Computed values

Calculations on monoclinic Li2Ni3AlO6 [C2, #5] with r2SCAN+U, with HSE06's ε∞ yield a highest zone-centre vibrational frequency including the LO shift of 698 cm⁻¹.